rev-vdW-DF2 run on CHC adsorbed on N-precovered Ir(111) with 3.9 N atoms per nm², supercell area of 1.03 nm² (remark: this method missed its lab check on clean surfaces) finished: formation energy referenced to gas-phase CH4 and H2 = 3.06 eV, ΔE_ads relative to the clean surface (positive = weaker adsorption) = 0.55 eV
HSE06 run on GaAlSb2 [P-4m2], Pd on Ga's site, an ordered alloy (remark: a lower state may be missing; a further charge may be stable) finished: maximum stable charge state = 0.00 e
RPBE//rev-vdW-DF2 run on dissociation of adsorbed cyclo[CH2CH2CH2CH2CH] into cyclo[CH2CH2CH2CHCH]* and H* on Rh(100) finished: activation barrier relative to the adsorbed reactant = 0.30 eV
LAK + Landauer transport run on N-terminated rock-salt TaN(111) / Si-terminated fluorite CoSi2(111) junction, layers listed bottom to top, 13:9 commensurate supercell, up to 0.3% strain, close-packed directions misaligned by 14° between successive crystals (remark: the same calculation in r2SCAN missed its lab check on sharp joins of pure metals; an idealized interface; a form of nearly equal energy has another resistance; a layer is distorted or partly rebuilt) finished: RA = 9.74 fΩ m², mean electron reflection coefficient for incidence from the bottom TaN layer = 94.4 %, average reflection probability of electrons arriving from the overlying CoSi2 = 88.6 %, Landauer G/A = 0.09390 ×10¹⁵ S/m²
G0W0@ωB97X-D3(BJ)//ωB97X-D3(BJ) run on gaseous HfPhCl3, name: trichloro(phenyl)hafnium (remark: not checked against measurements) finished: IE of occupied level 7, numbered from the top with degenerate levels merged = 12.9 eV, IE of occupied level 8, numbered from the top with degenerate levels merged = 13.2 eV, IE of occupied level 9, numbered from the top with degenerate levels merged = 13.6 eV, IE of occupied level 10, numbered from the top with degenerate levels merged = 14.0 eV, IE of occupied level 11, numbered from the top with degenerate levels merged = 14.8 eV, IE of occupied level 12, numbered from the top with degenerate levels merged = 15.2 eV
r2SCAN run on amorphous indium-zinc oxide (2:1 In:Zn), Zn atom (bonded to 4 O; 3.84 Å from the defect) at interstitial H (charge +1; as a hydroxyl; nearest metals Zn at 2.4 Å, In at 2.5 Å, Zn at 2.5 Å, In at 2.9 Å and Zn at 3.1 Å) (remark: not checked against measurements; a learned potential made the glass; without the cell's charged background, about 0.2 eV higher per unit of positive charge; with the core hole its sign may differ) finished: initial-state zinc 1s core-electron binding energy minus its mean value in the film without defects = 0.45 eV, initial-state Zn 1s core-level shift (CLS) from the same atom's binding energy in the pristine structure = 0.04 eV
TASK on r2SCAN geometries run on 4H-SiC (space group P6₃mc) with 1.56% of the C atoms replaced by Te (7.6×10²⁰ cm⁻³), supercell with periodic neutral dopants, hexagonal site, 4 nearest-neighbour Si, lattice vectors of the undoped host (r2SCAN), site symmetry m, scalar-relativistic (no SOC) (remark: not checked against measurements; another form is close in energy, and other methods may prefer it; the valence band edge is ill-defined) finished: theoretical centroid of the lowest in-gap impurity band above the VBM = 0.07 eV, theoretical E_min(IB) − E_VBM for the lowest in-gap impurity band = -0.23 eV, theoretical upper edge of the lowest in-gap impurity band above the VBM = 0.29 eV, occupancy of the lowest-energy impurity band lying in the gap = 100 %, percentage of the lowest impurity band in the gap residing on Te = 22 %, Te neighbor projection of the lowest in-gap impurity band = 5 %
r2SCAN run on orthorhombic NiSi [Pnma, #62], suspended (100)-oriented film, 1.28 nm in thickness,, 20-atomic-layer slab, Si-terminated on both sides, unrelaxed spacing of 0.87 Å to the subsurface Ni layer, ordered O adlayer of 5.4 atoms/nm² on the top surface finished: relaxed interlayer distance between layers 1 and 2 from the top = 0.981 Å, relaxed interlayer distance between layers 2 and 3 from the top = 0.052 Å, relaxed interlayer distance between layers 3 and 4 from the top = 0.873 Å